DFT results

r2SCAN meta-GGA run on SmNbO4 (samarium niobium oxide) (space group C2/c, no. 15) finished: electron m* at 12° relative to the c axis = 1.0 m_e, conduction-band effective mass 12° off the bc-plane normal = 1.9 m_e, electron m* (∥ b) = 2.5 m_e